With DFT-HSE06, we obtain for YAgS2 (C2/m) a calculated direct band gap of 3.048 eV.
Calculations on the (10-10) face of ZnBi2O6 (P-31m) (9.5-Å-thick slab) with optPBE-vdW yield a calculated band-gap energy of 0.5 eV. As measured, bulk ZnBi2O6 (P42/mnm) has an optical gap of 1.7 eV (diffuse reflectance).
With HSE06@PBE, we obtain for the (11-20) surface of KO3Br (R3m) (8.9 Å film) an E_vac − E_VBM of 7.6 eV.
Calculations on Sr7CaSb2As2 (C2) (middle impurity pair) with r²SCAN+SOC yield an electronic density of states near the Fermi level (within about 0.4 eV) of 0.457 states/eV per atom.